Formula  Functional  Remark  Result
I4mm Pb2ZrTiO6(100) [perovskite (110)] on Cmc21 Sr2Nb2O7(010)  r²SCAN+rVV10 with HSE06 band edges  -  valence band offset Ev(Pb2ZrTiO6) − Ev(Sr2Nb2O7) 1.65 eV
zinc-blende ZnTe(110)/trigonal BaMg2Bi2(0001)  r²SCAN+rVV10 with HSE06 band edges  -  valence band offset Ev(ZnTe) − Ev(BaMg2Bi2) -0.94 eV; conduction band offset Ec(ZnTe) − Ec(BaMg2Bi2) 0.53 eV
rhombohedral Bi2Se3(0001) covered by cubic Nb3Pt(111)  r²SCAN+rVV10  this method failed a lab check: work of separation  separation work 2.88 J/m^2
Cu(111)/1L-Bi2Se3  r²SCAN+rVV10 with HSE06 band edges  this method failed a lab check: a barrier's change between two contacts, against spectra  hole Schottky barrier 1.805 eV